Simulation summary

SrPd₈Cu₄ in I4/mmm / r2SCAN meta-GGA / mean Bader charge (Sr) 1.39 e / mean Bader charge (Pd) -0.25 e / mean Bader charge (Cu) 0.15 e
Ba₄Al₃Si₅ in P6̄m2 / r2SCAN meta-GGA / electrons per atom (filled shells, Ba 5p) 6.0 / band centre from the Fermi level (filled shells, Ba 5p) -13.71 eV / electrons per atom (filled shells, Al 3p) 2.5 / band centre from the Fermi level (filled shells, Al 3p) -3.07 eV / electrons per atom (filled shells, Si 3p) 3.4 / band centre from the Fermi level (filled shells, Si 3p) -2.84 eV
TiFeNi2 in P4/mmm / r2SCAN meta-GGA / states at the Fermi level per eV per atom of its element (Ti 3d) 0.31 / states at the Fermi level per eV per atom of its element (Fe 3d) 0.44 / states at the Fermi level per eV per atom of its element (Ni 3d) 0.34
PtAg3 in R-3m / r2SCAN meta-GGA / states at the Fermi level per eV per atom of its element (Pt 5d) 0.59 / states at the Fermi level per eV per atom of its element (Ag 4d) 0.040